MoRu₃ in P6₃/mmc by DFT (LDA) (remark: doubtful: it includes the strain energy of another functional's geometry) -> formation energy from the elements -0.05 eV per atom